Computed values

[HSE06 hybrid DFT] orthorhombic CdHg₄Se₂Te₃ (F222), Sb at the Te position (Sb_Te) (next to 4 Hg), 1 in 9 (remark: doubtful: it includes the strain energy of another functional's geometry): substitution energy = 1.4 eV
[vdW-DF3-opt1] tetragonal AgN₄NaTa₂ (I4̄): mean electron effective mass = 0.72 m_e
[OFR2] orthorhombic GaN₂Ti₄ (Cmcm): density of states within about 0.4 eV of the Fermi level = 0.471 states/eV per atom
[r2SCAN meta-GGA] tetragonal Al₂Ga₂InN₅ (I4mm), (110) surface plane, 8.6 Å film: electron affinity = 3.3 eV
[r2SCAN meta-GGA] monoclinic AlGa₂NP₂ (Cm), Zn at the Ga position (Zn_Ga) (site 1 of 4), 1 in 12: lattice constant a = 12.32 Å, lattice constant b = 3.586 Å, lattice constant c = 10.32 Å, mean distance from the doped site to its 4 nearest neighbours = 2.323 Å, change in volume per atom = -0.332 %
[r2SCAN meta-GGA] hexagonal CN₅Nb₆ (P6̄m2), P at the N position (P_N) (site 2 of 3), 1 in 20: lattice constant a = 2.990 Å, lattice constant c = 17.34 Å, mean distance from the doped site to its 6 nearest neighbours = 2.349 Å, change in volume per atom = 2.040 %
[rMS-RPBEl] CoPd, (0001) slab, about 8 Å thick ({111} on the underlying cubic axes): density of states within about 0.2 eV of the Fermi level = 0.782 states/eV per atom, spin polarisation near the Fermi level = -47.15 %, largest spin moment on one atom = 2.003 μB
[DFT-LDA] trigonal ordered In₀.₅Ga₀.₅F₃ (P3̄1c), neutral missing In atom (v_In), 48-atom cell: calculated widest gap near the Fermi level = 3.138 eV, calculated gap between filled and empty levels = 0.643 eV
[DFT-LDA] monoclinic ordered Mg₀.₅Cd₀.₅I₂ (P2/m): shear modulus (Hill average) = 11.61 GPa, Young's modulus (Hill average) = 29.73 GPa, Poisson's ratio (Hill average) = 0.281
[AM05] tetragonal CuNi₅Te₈ (I4̄m2), neutral missing Ni atom (v_Ni) (4-fold site), 28-atom cell, from the pure elements (remark: doubtful: it includes the strain energy of another functional's geometry): formation energy = 0.3 eV
[rVV10] monoclinic S₈Sn₂TaZr (P2/m), neutral Zr on the Sn site (Zr_Sn) (site 1 of 2), 24-atom cell, from the pure elements: formation energy = -3.0 eV
[WC] CaPtSiGe2 (I4mm), (100) surface, 17.4 Å film: work function = 4.1 eV
[PET-OMAD-S (machine-learned potential)] rhombohedral F₃Pd (R3̄c), neutral missing F atom (v_F), 32-atom cell, Pd-rich: formation energy = 0.9 eV
[HISS] tetragonal ordered Ta₀.₁Nb₀.₉ (P4/mmm): density of states within about 0.2 eV of the Fermi level = 1.208 states/eV per atom
[MS1] orthorhombic Ag₅Al₇ (Cmmm), Sn at the Al position (Sn_Al) (next to 7 Ag and 5 Al), 14.3% Sn: density of states within about 0.4 eV of the Fermi level = 0.277 states/eV per atom
[vdW-DF2] CaAgAsO4 (I-4), (100) surface, 11.1 Å film: electron affinity = 4.2 eV